DFT results

With r²SCAN on r²SCAN+rVV10 geometries, we obtain for reacted HF (split into F (on Hf) and H (on O)) on clean (-111) face of HfO2 in the monoclinic phase (coverage = 0.76/nm2) (remark: other products may be lower) a vacuum level with the adsorbate relative to that of the adsorbate-free surface of 0.13 eV.

Calculations on intact adsorbed InMe3 on hydroxylated α-cristobalite SiO2(101) (single silanols, 4.9 OH/nm²) (coverage = 0.61/nm2) with r²SCAN on r²SCAN+rVV10 geometries yield a vacuum level with the adsorbate relative to that of the adsorbate-free surface of -0.10 eV.

Calculations on intact adsorbed SiH2I2 on amorphous Al2O3 with 7.2 OH per nm² (coverage 0.90 per nm²) with r²SCAN on r²SCAN+rVV10 geometries (remark: one small patch, and a learned potential made the glass; the surface is metastable, as it has a lower form; partly dissociated, with a bond stretched by over 18%; a bond of the surface opens) yield a vacuum level with the adsorbate relative to that of the adsorbate-free surface of 0.54 eV.

With r²SCAN on r²SCAN+rVV10 geometries, we obtain for reacted H2O (split into OH (on Zr) and H (on O)) on clean (-111) face of ZrO2 in the monoclinic phase (coverage = 0.75/nm2) (remark: other products may be lower) a vacuum level with the adsorbate relative to that of the adsorbate-free surface of -0.05 eV.

With r²SCAN on r²SCAN+rVV10 geometries, we obtain for reacted HfI4 (split into ClHfI3 (with Cl from the slab, with no bond to the surface) and I (on Si)) on Si(100)-(2×1), with one Cl on each dimer atom (coverage 0.85 per nm²) (remark: other products may be lower) a vacuum level with the adsorbate relative to that of the adsorbate-free surface of -0.06 eV.

With r²SCAN on r²SCAN+rVV10 geometries, we obtain for the adsorbed product of the step N-H* + ZrCp(NMe2)3 → N-Zr(C5H5)(NMe2)2* + HNMe2 on β-Si3N4 (0001) facet functionalized with NH2 at 6.0/nm² and NH at 6.0/nm² (coverage = 0.67/nm2) (remark: the product may have lower forms) a vacuum level with the adsorbate relative to that of the adsorbate-free surface of 0.11 eV.

With r²SCAN on r²SCAN+rVV10 geometries, we obtain for intact adsorbed AlMe2Cl on bare (10-10) face of AlN (coverage = 1.08/nm2) (remark: at best metastable, as a reacted form is lower) a vacuum level with the adsorbate relative to that of the adsorbate-free surface of -0.21 eV.

Calculations on the adsorbed product of the step MoO2Cl2 → MoO2Cl* + Cl* on bare rutile SnO2(110) (coverage 0.78 per nm²) with r²SCAN on r²SCAN+rVV10 geometries (remark: the product may have lower forms) yield a vacuum level with the adsorbate relative to that of the adsorbate-free surface of 0.22 eV.

With r²SCAN on r²SCAN+rVV10 geometries, we obtain for intact adsorbed aniline on adsorbate-free Ge(100) with buckled Ge-Ge dimers in a p(2×2) arrangement (coverage = 0.78/nm2) a vacuum level with the adsorbate relative to that of the adsorbate-free surface of -0.77 eV.

With r²SCAN on r²SCAN+rVV10 geometries, we obtain for intact adsorbed NH3 on bare amorphous InGaZnO4 (coverage 0.86 per nm²) (remark: one small patch, and a learned potential made the glass) a vacuum level with the adsorbate relative to that of the adsorbate-free surface of -0.87 eV.

With r²SCAN on r²SCAN+rVV10 geometries, we obtain for reacted HCl (split into Cl (on In) and H (on P)) on bare (110) face of InP (coverage = 0.68/nm2) (remark: other products may be lower) a vacuum level with the adsorbate relative to that of the adsorbate-free surface of 0.29 eV.

With r²SCAN on r²SCAN+rVV10 geometries, we obtain for the adsorbed product of the step O-H* + Hf(NMe2)4 → O-Hf(NMe2)3* + HNMe2 on Si0.5Ge0.5(100) with all dimers as OH–Si–Ge–H, alternating in orientation along the row (coverage = 0.82/nm2) (remark: one random arrangement of the alloy; the product may have lower forms) a vacuum level with the adsorbate relative to that of the adsorbate-free surface of -0.21 eV.

Calculations on reacted HF (split into F (on Mg) and H2O (with OH from the slab, with no bond to the surface)) on hydroxylated MgO(111), with 13.1 bridging OH per nm² (coverage 1.09 per nm²) with r²SCAN on r²SCAN+rVV10 geometries (remark: other products may be lower) yield a vacuum level with the adsorbate relative to that of the adsorbate-free surface of 0.48 eV.

With r²SCAN on r²SCAN+rVV10 geometries, we obtain for the adsorbed product of the step O-H* + MoO2Cl2 → O-MoO2Cl* + HCl on hydroxylated β-Ga2O3(010), with 5.8 terminal OH and 5.8 bridging OH per nm² (coverage 0.73 per nm²) (remark: the product may have lower forms) a vacuum level with the adsorbate relative to that of the adsorbate-free surface of 0.38 eV.